[DFT-r2SCAN] amorphous InGaZnO4 (cooled at 3 K/ps), Zn atom (bonded to 4 O; 3.55 Å from the defect) at an O vacancy (charge 0; the missing O was bonded to 2 Ga and 1 Zn; nearest metals Ga at 1.4 Å, Zn at 1.4 Å, Ga at 2.1 Å, Zn at 3.5 Å and Zn at 3.6 Å) (remark: not checked against measurements; a learned potential made the glass; with the core hole its sign may differ): ΔEB(Zn 1s, initial state) with respect to the pristine-film Zn average = -0.07 eV, initial-state Zn 1s core-level binding energy shift relative to the same atom in the defect-free structure = -0.21 eV